Computed values

[r2SCAN+rVV10] hydroxylated α-cristobalite SiO2(101) (single silanols, 4.9 OH/nm²), gain peak (mostly the antisymmetric C-H stretch of CH3 bonded to C) in the infrared difference spectrum (after less before, reacting groups only, field normal to the surface, 20 cm-1 line width) of the step O-H* + SiMe3(OEt) → O-SiMe2(OEt)* + CH4, 1.6 nm² per periodic cell (remark: such values missed their lab check in r2SCAN+rVV10; the product may have lower forms): harmonic wavenumber = 3104 cm-1